formula  symmetry  case  functional  EA [eV]
(11$\bar{2}$0)-oriented BeMgO$_{2}$ surface  P3m1  7.6 Å film  DFT-PBEsol  1.98
(100)-oriented TiVO$_{4}$ surface  I$\bar{4}$m2  7.5 Å film  DFT-r2SCAN  4.78